First-principles data

[PBEsol] Ta4WMo3 (Pmmm), neutral V_Mo (site 1 of 2), 32-atom supercell: density of electronic states g(E) within roughly 0.4 eV on either side of the Fermi level = 0.808 states/eV per atom
[TASK] Ca2ZnGa7 (P-4m2): density of electronic states g(E) within roughly 0.4 eV on either side of the Fermi level = 0.185 states/eV per atom